With r2SCAN meta-GGA, we obtain for CdSiNSb(11-20) (space group P3m1, trigonal) (3.9 Å thick) an average nearest-neighbor distance ⟨dNN⟩ of 1.984 angstrom, a film thickness t from the outermost nuclear positions of 3.091 angstrom and a shortest interatomic distance of 1.615 angstrom. Calculations on Si2CGe(11-20) (space group P3m1, trigonal) (6.8 Å thick) with DFT (PBEsol) yield an average nearest-neighbor distance ⟨dNN⟩ of 2.052 angstrom, a film thickness t from the outermost nuclear positions of 6.970 angstrom and a shortest interatomic distance of 1.795 angstrom. Calculations on the (010) surface of MgZn3O4 (space group Amm2) (4.0 Å film) with DFT (PBE) yield an average nearest-neighbor distance ⟨dNN⟩ of 1.925 angstrom, a film thickness t from the outermost nuclear positions of 2.753 angstrom and a shortest interatomic distance of 1.882 angstrom. Calculations on a two-dimensional crystal of ZrSeTe (space group P3m1, trigonal) (1 layer thick) with PBE+D3(BJ) yield an average nearest-neighbor distance ⟨dNN⟩ of 2.750 angstrom, a distance between the outermost atomic planes of 3.411 angstrom and an a-axis lattice constant of 3.817 angstrom. Calculations on AuCu(11-20) (space group P-6m2, hexagonal) (5.7 Å thick) with DFT (PBE) yield an average nearest-neighbor distance ⟨dNN⟩ of 2.576 angstrom, a film thickness t from the outermost nuclear positions of 4.223 angstrom and a shortest interatomic distance of 2.550 angstrom. Calculations on WC-type NbN(11-20) (7.3 Å thick) with DFT (PBEsol) yield an average nearest-neighbor distance ⟨dNN⟩ of 2.131 angstrom, a film thickness t from the outermost nuclear positions of 5.683 angstrom and a shortest interatomic distance of 2.043 angstrom. Calculations on FeNi6(100) (space group C2/m, monoclinic) (8.2 Å thick) with DFT (PBE) yield an average nearest-neighbor distance ⟨dNN⟩ of 2.438 angstrom, a film thickness t from the outermost nuclear positions of 7.457 angstrom and a shortest interatomic distance of 2.391 angstrom. Calculations on WMo(010) (space group Imma, orthorhombic) (4.4 Å thick) with DFT (PBEsol) yield an average nearest-neighbor distance ⟨dNN⟩ of 2.564 angstrom, a film thickness t from the outermost nuclear positions of 2.061 angstrom and a shortest interatomic distance of 2.564 angstrom. With DFT-LDA, we obtain for BiCuSeO(100) (space group P4/nmm, tetragonal) (7.7 Å thick) an average nearest-neighbor distance ⟨dNN⟩ of 2.248 angstrom, a film thickness t from the outermost nuclear positions of 5.902 angstrom and a shortest interatomic distance of 2.094 angstrom. Calculations on Si5CGe4(11-20) (space group R3m, rhombohedral) (7.5 Å thick) with DFT (PBEsol) yield an average nearest-neighbor distance ⟨dNN⟩ of 2.247 angstrom, a film thickness t from the outermost nuclear positions of 6.783 angstrom and a shortest interatomic distance of 1.876 angstrom. Calculations on HfZrAl6(100) (space group I4mm, tetragonal) (6.0 Å thick) with DFT (PBEsol) yield an average nearest-neighbor distance ⟨dNN⟩ of 2.815 angstrom, a film thickness t from the outermost nuclear positions of 4.192 angstrom and a shortest interatomic distance of 2.778 angstrom. With DFT (PBE), we obtain for the (110) surface of SrMg (space group Pm-3m) (8.9 Å film) an average nearest-neighbor distance ⟨dNN⟩ of 3.559 angstrom, a film thickness t from the outermost nuclear positions of 5.928 angstrom and a shortest interatomic distance of 3.492 angstrom.